| Crystal | Space group | System | Method | Remark | Result |
|---|---|---|---|---|---|
| Zr2MnZn | P4/mmm | under 2.5 GPa | r2SCAN meta-GGA | - | average volume per atom 17 Å³/atom |
| InB3P3As | Cm | - | DFT-LDA | doubtful: it includes the strain energy of another functional's geometry | formation energy 0.1 eV/atom |
| CoGeOS | P4/nmm | - | rev-vdW-DF2 | - | optical reflectivity at a wavelength of 589 nm 46.12 %; index of refraction at 589 nm 1.764; extinction coefficient at 589 nm 2.336; index of refraction at 193 nm 2.041; extinction coefficient at 193 nm 1.183 |
| C3H5N9 | P-1 | biaxial ε_∥ = +3%, (001) plane | rVV10 | doubtful | hole eff. mass (directional harmonic avg.) 5.529 m_e |
| RhAgNiAl5 | P3m1 | under 6 GPa | HSE12s | - | calculated bandgap 0.0 eV |
| Ti2Mn2Pd2AlGe | P-4m2 | - | PET-OMat-S (machine-learned potential) | - | bulk modulus B 157 GPa |
| K2SnHfSe4 | Imma | - | rSCAN | doubtful | electron effective mass 0.57 m_e |
| Ir2CoZn | C2/m | 120° spin-spiral state | r2SCAN meta-GGA | - | magnetic moment 0.0 μB per atom |
| Pb2CoPO6 | Fm-3m | - | GGA-PBEsol | - | lowest optical-branch frequency at the BZ center (negative for an imaginary mode) 77.57 1/cm |
| L12 TiPt3 | - | -1% uniaxial deformation along [001] | PBEsol+DMFT | - | largest screened d-shell local moment in the paramagnetic phase 0.092 μB; max. instantaneous d moment 1.553 μB; quasiparticle mass renormalization 1.080 |
| PtPd3Ni2Si3 | Amm2 | - | DFT-LDA | - | electronic DOS in a window of about ±0.2 eV centered on the Fermi energy 0.244 states/eV per atom |
| ordered NbMn2Ge0.5Si0.5 | P4/mmm | - | GGA-PBEsol | - | average volume per atom 13 Å³/atom |
| Ir8Te5S7 | P1 | -1.2% biaxial strain in the (001) plane | PBE0-1/3 | - | calculated bandgap 1.7 eV |
| ordered In0.5Al0.5Sb | R3m | under biaxial strain of +2% in the (0001) plane, other dimensions fixed | rev-vdW-DF2 | - | calculated bandgap 0.0 eV |
| Hf3FeNi2 | P4/mmm | - | r2SCAN meta-GGA | - | electronic DOS in a window of about ±0.2 eV centered on the Fermi energy 0.727 states/eV per atom |
| ε-tellurium(IV) iodide | - | - | rSCAN | - | electron effective mass 1.13 m_e |